When Si on C's site next to interstitial O in 4H-SiC in P63mc (on the quasi-cubic site of C, net spin 1 μB at charge +3 and 0 μB at charge +2) is calculated with r2SCAN + one-dimensional multiphonon theory with HSE06 coupling (remark: one charge is never the lowest (negative U); one charge would lose its carrier to a band; the repulsion is overstated; such values missed their lab check badly, and real capture can be far faster), the hole-capture cross section of the +2 charge state at 300 K, direct multiphonon process is 1.5e-23 cm².
We ran HISS + one-dimensional multiphonon theory with HSE06 coupling on Al-site Na (Na(Al)) in corundum (aluminium oxide) (spin magnetic moments of 2 and 1 μB in charge states 0 and -1, respectively) (remark: the carrier changes its orbital on the way; from an extrapolated curve; near or past the s-wave limit, so it only shows fast capture; such values missed their lab check badly, and real capture can be far faster) and found that its hole-capture cross section of the -1 charge state at 300 K, direct multiphonon process is 1.1e-13 cm².
We ran r2SCAN + one-dimensional multiphonon theory with HSE06 coupling on the W-H pair (W(Hf)–H(i)) in hafnium zirconate (HfZrO4) in Pc (overall spin moment 2 μB when the defect charge is +1, 1 μB when it is 0, metastable arrangement when it is 0) (remark: from an extrapolated curve; near or past the s-wave limit, so it only shows fast capture; such values missed their lab check badly, and real capture can be far faster) and found that its electron-capture cross section of the +1 charge state at 300 K, direct multiphonon process is 1.3e-14 cm².
We ran r2SCAN + one-dimensional multiphonon theory with HSE06 coupling on interstitial W in monoclinic HfO2 in P21/c (net spin 0 μB at charge 0 and 1 μB at charge -1) (remark: the spin is unsure; a lower electronic state was found; from an extrapolated curve; such values missed their lab check badly, and real capture can be far faster) and found that its electron-capture cross section of the 0 charge state at 300 K, direct multiphonon process is 1.6e-18 cm².
When O-site As (As(O)) in m-zirconium oxide (O site, CN = 3 (Zr), d_avg = 2.09 Å, M = 0 μB (q = +7), 1 μB (q = +6)) is calculated with HISS + one-dimensional multiphonon theory with HSE06 coupling (remark: it has rearranged away from the named sites; one charge is never the lowest (negative U); an unsure charge correction; the carrier changes its orbital on the way; one vibration describes it poorly; from an extrapolated curve; near or past the s-wave limit, so it only shows fast capture; depends on where the coupling is taken; such values missed their lab check badly, and real capture can be far faster), the electron-capture cross section of the +7 charge state at 300 K, direct multiphonon process is 8.1e-13 cm².
We ran DD-r2SCAN + one-dimensional multiphonon theory with HSE06 coupling on Ga-site Mo (Mo(Ga)) in β-gallia in C2/m (Ga site, CN = 6 (O), d_avg = 2.00 Å, M = 1 μB (q = +2), 2 μB (q = +1)) (remark: the carrier changes its orbital on the way; from an extrapolated curve; other routes probably dominate; depends on where the coupling is taken; such values missed their lab check badly, and real capture can be far faster) and found that its electron-capture cross section of the +2 charge state at 300 K, direct multiphonon process is 7.5e-22 cm².
We ran r2SCAN + one-dimensional multiphonon theory with HSE06 coupling on Mg on Ga's site next to a vacancy of Ga in wurtzite GaN in P63mc (net spin 1 μB at charge +1 and 0 μB at charge 0) (remark: the spin is unsure; other routes probably dominate; depends on where the coupling is taken; such values missed their lab check badly, and real capture can be far faster) and found that its electron-capture cross section of the +1 charge state at 300 K, direct multiphonon process is 8.1e-24 cm².